Crystal & Symmetry & System & Functional & Remark & Result \\
\hline
CsCl-type IrAl & - & (110)-oriented surface, 8.5 Å film & DFT (PBEsol) & - & E$_{surf}$ 2.15 J m⁻² \\
Y2TaSbO8 & P2 & - & DFT (PBE) & - & volumetric mass density 6.609 g/cc; mean nearest-neighbour (NN) spacing 2.004 Å; cell length a 5.154 Å; b-axis lattice constant 5.593 Å; cell parameter along the c axis 5.338 Å; cell angle beta (conventional cell) 96.47 deg \\
tantalum diselenide & - & sheet & DFT (r2SCAN) & doubtful & mean density of states in a window of roughly ±0.4 eV centred on E$_{F}$ 0.626 states/eV per atom \\
tetragonal intermetallic TaRu$_{2}$Al & #123 & - & DFT (r2SCAN) & - & mean density of states in a window of roughly ±0.2 eV centred on E$_{F}$ 0.221 states/eV per atom; mean carrier speed at the Fermi energy 4.668 10⁵ m/s \\